1. cluster of 2 Ti atoms on the 2×1-reconstructed Si(100) surface with one H adsorbed on each dimer atom, lowest form found, including any reaction with the surface: PBEsol (remark: the same calculation in r2SCAN+rVV10 missed its lab check; it reacts with the surface, and a lower structure may well be missing) energy per atom relative to the bulk metal 1.14 eV, binding energy per atom against free atoms (positive if bound) 4.68 eV